## Ti$_{4}$Ca$_{4}$O$_{11}$ (space group No. 6)
r2SCAN+U results
elastic constant (C46): -8.9 GPa

## C$_{2}$H$_{10}$N$_{2}$Nd$_{2}$O$_{16}$S$_{4}$ (space group No. 2)
r2SCAN+rVV10 results
elastic constant (C44): 15.4 GPa
elastic constant (C55): 23.4 GPa
elastic constant (C66): 27.6 GPa
elastic constant (C14): 5.4 GPa
elastic constant (C15): -6.4 GPa
elastic constant (C16): 2.8 GPa

## AuAgPd (space group No. 5)
DFT-r2SCAN results
elastic constant (C46): -16.4 GPa

## Cr$_{4}$InAgSe$_{8}$ (space group No. 216)
DFT-r2SCAN results
elastic constant (C11): 97.3 GPa
elastic constant (C12): 59.5 GPa
elastic constant (C44): 35.9 GPa

## Cr$_{2}$GeO$_{4}$F$_{2}$ (space group No. 62)
r2SCAN+U results
elastic constant (C44): 95.0 GPa
elastic constant (C55): 85.2 GPa
elastic constant (C66): 77.4 GPa

## Ti4Ga2CO (space group P-3m1)
DFT-r2SCAN results
elastic constant (C11): 291 GPa
elastic constant (C12): 77.3 GPa
elastic constant (C13): 104 GPa
elastic constant (C33): 280 GPa
elastic constant (C44): 116 GPa
elastic constant (C14): 12.1 GPa

## C$_{12}$H$_{12}$CdN$_{4}$O$_{5}$S (space group No. 2)
r2SCAN+rVV10 results
elastic constant (C11): 18.3 GPa
elastic constant (C12): 11.9 GPa
elastic constant (C13): 11.0 GPa
elastic constant (C22): 55.9 GPa
elastic constant (C23): 8.7 GPa
elastic constant (C33): 17.5 GPa

## BaCa$_{2}$P$_{2}$O$_{8}$ (space group No. 148)
DFT-r2SCAN results
elastic constant (C11): 143 GPa
elastic constant (C12): 68.5 GPa
elastic constant (C13): 58.1 GPa
elastic constant (C33): 140 GPa
elastic constant (C44): 44.7 GPa
elastic constant (C14): -25.9 GPa

## Sr$_{2}$FeC$_{2}$N$_{2}$ (space group No. 72)
DFT-r2SCAN results
elastic constant (C11): 207 GPa
elastic constant (C12): 90.5 GPa
elastic constant (C13): 57.0 GPa
elastic constant (C22): 126 GPa
elastic constant (C23): 31.5 GPa
elastic constant (C33): 295 GPa

## Cr3(P2O7)2 (space group P-1)
r2SCAN+U results
elastic constant (C24): -3.1 GPa
elastic constant (C25): 9.7 GPa
elastic constant (C26): -19.2 GPa
elastic constant (C34): -20.2 GPa
elastic constant (C35): -12.4 GPa
elastic constant (C36): -2.7 GPa

## Al$_{6}$Fe$_{6}$La (space group No. 71)
DFT-r2SCAN results
elastic constant (C44): 55.0 GPa
elastic constant (C55): 76.0 GPa
elastic constant (C66): 57.9 GPa

## Zr4Rh3Pt (space group Pm)
DFT-r2SCAN results
elastic constant (C11): 229 GPa
elastic constant (C12): 159 GPa
elastic constant (C13): 152 GPa
elastic constant (C22): 246 GPa
elastic constant (C23): 136 GPa
elastic constant (C33): 160 GPa